* AlAsGe2 in Pmm2: G0W0 with spin-orbit coupling calculated band gap Eg 1.03 eV